PBEsol+SOC run on CrMnIrSi in #216 (remark: doubtful) finished: magnetization M = 0.50 Bohr magnetons per atom
PBEsol run on TlCuBiCl6 in #5, (100) facet, thickness t = 3.5 Å finished: magnetization M = 0.11 Bohr magnetons per atom